Simulation summary

Crystal; Space group; Theory; Volume [Å³/atom]
KSe; P-6m2, No. 187; DFT (r2SCAN); 34.8